compound, symmetry, system, method, CQ(¹⁴N) [MHz], spin density integrated over the atom's Voronoi cell [electrons]
wurtzite AlN, P63mc, "C on N's site next to Ga on Al's site, charge 0, spin 1/2, about C1 symmetry, nucleus: N with 4 Al at 1.89 to 1.91 Å, 3.02 Å from the atom with the most spin", r2SCAN on HSE06 geometries, -0.16, 0.042